Computed values

[r2SCAN+rVV10] amorphous GeS2, reaction Ge-S + HCl → Ge-Cl + H-S of one molecule with one Ge-S bond, at one 2.15 Å bond picked for a low transition state, with the attacked Ge bonded to 3 S, and the leaving S to 2 Ge at an angle of 105° to the bond, in the product (remark: a learned potential made the glass; other bonds change too; the molecule splits at another bond first): r(Ge_attacked–S_leaving) = 3.81 Å, Ge–Cl distance (attacked atom to the molecule's Cl) = 2.13 Å, r(Cl_mol···H_transferred) = 2.94 Å, distance between the leaving-group sulfur and the transferring hydrogen = 1.35 Å